According to ωB97X-D3(BJ), the product complex of the gas-phase silylation Ta((CH3)3CN)(N(CH3)2)3 + SiH2Cl2 → Ta((CH3)3CN)(N(CH3)2)2(SiHCl2) + HN(CH3)2 (singlet spin state) has a distance between the Ta and N atoms whose bond is broken in the reaction of 2.36 Å, a tantalum-nitrogen bond order from Mayer analysis for the bond that the reaction breaks of 0.39, a distance between the H and Si atoms whose bond is broken in the reaction of 2.85 Å, a hydrogen-silicon bond order from Mayer analysis for the bond that the reaction breaks of 0.00, a Ta–Si separation for the bond created by the reaction of 2.62 Å and a Mayer bond order of the new Ta–Si bond made by the reaction of 0.88.